Compound & System & Functional & Remark & Result \\
\hline
non-crystalline In-Zn oxide of metal composition In:Zn = 2:1 & In atom (bonded to 5 O at 2.01 to 2.21 Å), pristine, quenched model 8 & r2SCAN & such values missed their lab check, which had only other elements; a learned potential made the glass & ¹¹⁵In NQCC (C_Q) 384 MHz; EFG asymmetry parameter η 0.67 \\
non-crystalline In-Zn oxide of metal composition In:Zn = 1:1 & In atom (bonded to 5 O; 2.76 Å from the defect) at interstitial H (charge +1; as a hydroxyl; nearest metals Zn at 2.3 Å, Zn at 2.3 Å, Zn at 2.6 Å, In at 2.6 Å and In at 2.8 Å) & HSE06 on r2SCAN geometries & such values missed their lab check, which had only other elements; a learned potential made the glass & ¹¹⁵In NQCC (C_Q) -164 MHz \\
non-crystalline In-Ga oxide of metal composition In:Ga = 2:1 & In atom (bonded to 6 O at 2.13 to 2.43 Å), pristine, quenched model 8 & r2SCAN & such values missed their lab check, which had only other elements; a learned potential made the glass & ¹¹⁵In NQCC (C_Q) 247 MHz; EFG asymmetry parameter η 0.29 \\
In-Ga-Zn oxide (amorphous, 3:1:1 metal atomic ratio) & In atom (bonded to 5 O; 3.36 Å from the defect) at interstitial H (charge -1; as a hydroxyl; nearest metals Ga at 2.4 Å, Ga at 2.4 Å, In at 3.0 Å, In at 3.0 Å and Zn at 3.3 Å) & LAK on r2SCAN geometries & such values missed their lab check, which had only other elements; a learned potential made the glass; metals trap two of the electrons, and in HSE06 such forms are almost never as stable as charge +1; includes a lasting rearrangement of the glass & ¹¹⁵In NQCC (C_Q) 122 MHz \\
non-crystalline In-Zn oxide of metal composition In:Zn = 5:1 & In atom (bonded to 4 O and 1 H; to 5 O without the defect; 2.17 Å from the defect) at interstitial H (charge -1; as H on metal; nearest metals Zn at 1.7 Å, In at 2.2 Å, In at 2.4 Å, Zn at 3.1 Å and In at 3.1 Å) & LAK on r2SCAN geometries & such values missed their lab check, which had only other elements; a learned potential made the glass; usually not the lowest form at this charge; includes a lasting rearrangement of the glass & ¹¹⁵In NQCC (C_Q) 187 MHz \\
amorphous In-Ga-Zn oxide (In:Ga:Zn = 5:1:3) & In atom (bonded to 6 O; 2.07 Å from the defect) at an O vacancy (charge +2; the missing O was bonded to 2 In and 2 Zn; nearest metals In at 2.1 Å, Zn at 2.4 Å, In at 2.6 Å, Zn at 2.8 Å and Zn at 2.8 Å) & r2SCAN & such values missed their lab check, which had only other elements; a learned potential made the glass; includes a lasting rearrangement of the glass & ¹¹⁵In NQCC (C_Q) -266 MHz; EFG asymmetry parameter η 0.58 \\
amorphous In-Zn oxide (In:Zn = 1:2) & In atom (bonded to 6 O at 2.10 to 2.28 Å), defect-free, quenched sample 5 & r2SCAN & such values missed their lab check, which had only other elements; a learned potential made the glass; the sign means little, as η is near 1 & ¹¹⁵In NQCC (C_Q) 111 MHz; EFG asymmetry parameter η 0.99 \\
amorphous-phase In2O3 & In atom (bonded to 5 O at 2.05 to 2.16 Å), pristine, quenched model 6 & r2SCAN & such values missed their lab check, which had only other elements; a learned potential made the glass & ¹¹⁵In NQCC (C_Q) -127 MHz; EFG asymmetry parameter η 0.75 \\
In-Ga-Zn oxide (amorphous, 3:2:1 metal atomic ratio) & In atom (bonded to 6 O; 2.55 Å from the defect) at interstitial H (charge +1; as a hydroxyl; nearest metals Ga at 2.4 Å, In at 2.6 Å, Ga at 2.7 Å, Ga at 2.7 Å and In at 3.2 Å) & LAK on r2SCAN geometries & such values missed their lab check, which had only other elements; a learned potential made the glass; the sign means little, as η is near 1 & ¹¹⁵In NQCC (C_Q) 225 MHz \\
non-crystalline In-Ga oxide of metal composition In:Ga = 3:1 & In atom (bonded to 5 O; to 6 O without the defect; 2.36 Å from the defect) at an O vacancy holding one H (charge +1; as H on metal; the missing O was bonded to 4 In; nearest metals In at 2.2 Å, In at 2.3 Å, In at 2.3 Å, In at 2.4 Å and In at 3.6 Å) & r2SCAN & such values missed their lab check, which had only other elements; a learned potential made the glass & ¹¹⁵In NQCC (C_Q) -245 MHz; EFG asymmetry parameter η 0.61 \\
In-Ga-Zn oxide (amorphous, 2:3:1 metal atomic ratio) & In atom (bonded to 5 O; 3.21 Å from the defect) at interstitial H (charge -1; as a hydroxyl; nearest metals Ga at 2.3 Å, Ga at 2.3 Å, Ga at 2.7 Å, In at 2.8 Å and In at 2.9 Å) & HSE06 on r2SCAN geometries & such values missed their lab check, which had only other elements; a learned potential made the glass; metals trap two of the electrons, and in HSE06 such forms are almost never as stable as charge +1 & ¹¹⁵In NQCC (C_Q) 263 MHz \\
amorphous In-Zn oxide (In:Zn = 1:3) & In atom (bonded to 5 O at 2.06 to 2.28 Å), defect-free, quenched sample 5 & r2SCAN & such values missed their lab check, which had only other elements; a learned potential made the glass & ¹¹⁵In NQCC (C_Q) -226 MHz; EFG asymmetry parameter η 0.36 \\
non-crystalline In-Zn oxide of metal composition In:Zn = 1:5 & In atom (bonded to 5 O at 2.12 to 2.18 Å), pristine, quenched model 3 & r2SCAN & such values missed their lab check, which had only other elements; a learned potential made the glass; the sign means little, as η is near 1 & ¹¹⁵In NQCC (C_Q) 144 MHz; EFG asymmetry parameter η 0.92 \\
In-Ga-Zn oxide (amorphous, 10:1:1 metal atomic ratio) & In atom (bonded to 4 O; to 5 O without the defect; 3.34 Å from the defect) at an O vacancy (charge +2; the missing O was bonded to 2 In and 1 Zn; nearest metals In at 2.4 Å, Zn at 2.5 Å, In at 2.6 Å, In at 3.3 Å and In at 3.6 Å) & r2SCAN & such values missed their lab check, which had only other elements; a learned potential made the glass; the structure isn't a minimum in HSE06; includes a lasting rearrangement of the glass & ¹¹⁵In NQCC (C_Q) 202 MHz; EFG asymmetry parameter η 0.69 \\
amorphous In-Ga oxide (In:Ga = 1:1) & In atom (with a share of the trapped electrons; neighbours O at 2.09, 2.14 and 2.15 Å; nearest metal Ga at 2.60 Å; 1.66 Å from the defect) at an O vacancy with one H 2.1 Å away (charge -1; as H on metal; the missing O was bonded to 3 Ga; the metals nearest to the vacant site are Ga at 1.7 Å, In at 1.7 Å, Ga at 2.7 Å, Ga at 3.3 Å and Ga at 3.4 Å) & r2SCAN & such values missed their lab check, which had only other elements; a learned potential made the glass; metals trap two of the electrons, and in HSE06 such forms are almost never as stable as charge +1; includes a lasting rearrangement of the glass & ¹¹⁵In NQCC (C_Q) 220 MHz; EFG asymmetry parameter η 0.56 \\
amorphous InGaZnO4 of low density (5.24 g/cm³) & In atom (bonded to 5 O; 3.56 Å from the defect) at an O vacancy with one H 4.2 Å away (charge -1; as H on metal; the missing O was bonded to 2 In and 1 Zn; the metals nearest to the vacant site are In at 1.6 Å, In at 1.8 Å, Zn at 2.2 Å, Zn at 2.6 Å and In at 3.4 Å) & r2SCAN & such values missed their lab check, which had only other elements; a learned potential made the glass; metals trap two of the electrons, and in HSE06 such forms are almost never as stable as charge +1 & ¹¹⁵In NQCC (C_Q) -398 MHz; EFG asymmetry parameter η 0.40 \\